First-principles data

Crystal  Symmetry  Case  Method  Result
MnNb3Se6  P6322  (0001) surface, ending in half a plane of Mn over 3 Se  DFT (r2SCAN)  out-of-plane displacement of outer manganese atoms (positive away from the slab centre) -0.40 angstrom
Ga5Mn2Sc(101) surface  I4/mmm, no. 139  outermost layer Ga, subsurface Ga and Mn  DFT (r2SCAN)  vacuum work function 4.33 eV